W3NbGeSi7 (No. 99) was studied in PET-MAD-S 1.6 (machine-learned potential), where its formation energy equals -0.30 eV/atom.
Within r2SCAN+SOC, ordered WSi0.75Ge1.25 (No. 44) is found to have a formation energy of 0.01 eV/atom.
Ca2PbWO6 (No. 12) was studied in DFT (PBEsol), where its formation energy equals -2.38 eV/atom.
Within N12, Sc2O2IBr (No. 12) (remark: doubtful: it includes the strain energy of another functional's geometry) is found to have a formation energy of -2.57 eV/atom.
Ti2RhAl8 (No. 123) was studied in SCAN (remark: doubtful: it includes the strain energy of another functional's geometry), where its formation energy equals -0.55 eV/atom.
Within DFT-LDA, LuGe2TaO8 (No. 82) (remark: doubtful: it includes the strain energy of another functional's geometry) is found to have a formation energy of -2.79 eV/atom.
Within PET-OMAD-S (machine-learned potential), In2B2AsP3 (No. 156) is found to have a formation energy of 0.07 eV/atom.
HfRhCuSn (No. 216) was studied in r2SCAN-L, where its formation energy equals -0.47 eV/atom.
Within r2SCAN meta-GGA, Pt6CdAg3 (Pm) is found to have a formation energy of -0.10 eV/atom.
CsOsF6 (No. 166) was studied in HSE06 hybrid DFT, where its formation energy equals -2.32 eV/atom.
HfNi6Sb (No. 123) was studied in TM, where its formation energy equals -0.38 eV/atom.
MoNi2Zn (No. 123) was studied in rMS-RPBEl, where its formation energy equals -0.13 eV/atom.
SrHfPd2 (No. 123) was studied in r2SCAN meta-GGA, where its formation energy equals -0.63 eV/atom.
Within DFT (PBEsol), InRh2NiC (No. 123) is found to have a formation energy of -0.14 eV/atom.
Within SCAN, MnTaGaC (No. 164) (remark: doubtful: it includes the strain energy of another functional's geometry) is found to have a formation energy of -0.34 eV/atom.
Within r2SCAN meta-GGA, LiCdPSe4 (No. 82) is found to have a formation energy of -0.60 eV/atom.